Formula	Space group	Case	Theory	Remark	⁹¹Zr hyperfine interaction tensor eigenvalue closest to zero [MHz]	⁹¹Zr hyperfine interaction tensor eigenvalue of second-largest magnitude [MHz]	Largest-magnitude principal value of the ⁹¹Zr hyperfine tensor [MHz]
HfZrO4	Pc	Si_Hf-V_O, polar orthorhombic phase, Hf and Zr in alternate (001) planes, charge -1, spin 1/2, on the O site with 2 Hf and 1 Zr at a mean 2.11 Å, about C1 symmetry, nucleus: Zr with 7 O at 2.09 to 2.29 Å, 3.12 Å from the atom with the most spin	DFT-HSE06	the isotropic part is numerically unsure by about 3 MHz; the isotropic part lacks core polarization	6.21	16.0	19.9
monoclinic ZrO2	P21/c	Nb_Zr-F_i, charge -1, spin 1/2, about C1 symmetry, nucleus: Zr with 7 O at 2.05 to 2.30 Å, 3.38 Å from the atom with the most spin	DFT-HSE06	hardly checked against measurements for such a metal; the isotropic part is numerically unsure by about 3 MHz; the isotropic part lacks core polarization	-4.41	-5.24	-6.00